{"compound": "C6H8N10O10", "space_group": "No. 2", "method": "B3PW91", "theoretical band gap Eg [eV]": 3.91}
{"compound": "B1 Sb1", "space_group": "No. 136", "system": "+1.2% shear strain between [110] and [001]", "method": "HSE06", "theoretical band gap Eg [eV]": 1.13}
{"compound": "MgPt4PdSb", "space_group": "P4/mmm", "system": "-1.5% biaxial strain in the (001) plane", "method": "rev-vdW-DF2", "theoretical band gap Eg [eV]": 0.00}
{"compound": "Al1 La4 O12 Y3", "space_group": "No. 2", "system": "+2.4% biaxial strain in the (100) plane", "method": "evGW@r2SCAN", "theoretical band gap Eg [eV]": 7.64}
{"compound": "Sc2 Si1 Te5 Y3", "space_group": "No. 12", "method": "HSE06", "theoretical band gap Eg [eV]": 0.00}
{"compound": "BaCO3", "space_group": "R32", "method": "HSE06", "theoretical band gap Eg [eV]": 5.98}
{"compound": "Cd2 Te3 Zn1", "space_group": "No. 71", "method": "HSE06", "theoretical band gap Eg [eV]": 0.00}
{"compound": "Li1 Na1 O6 Sn1 Te1", "space_group": "No. 146", "method": "HSE06", "theoretical band gap Eg [eV]": 4.64}
{"compound": "As1 Mo1 P1", "space_group": "No. 29", "system": "+2% biaxial strain in the (001) plane", "method": "MS0", "theoretical band gap Eg [eV]": 0.00}
{"compound": "CuAuBi2Te6", "space_group": "Cm", "system": "+2.4% uniaxial strain along [001]", "method": "HISS+SOC", "remark": "doubtful: the gap is so narrow that the bands may be crossed or inverted", "theoretical band gap Eg [eV]": 0.13}
{"compound": "1T-TaSe2", "space_group": "P-3m1", "method": "HSE06+D3(BJ)", "theoretical band gap Eg [eV]": 0.00, "observed": "TaSe2 (phase not stated): band gap 0 eV (a metal, no gap)"}
{"compound": "W2MoGa2", "space_group": "P4/mbm", "method": "PBEsol", "theoretical band gap Eg [eV]": 0.00}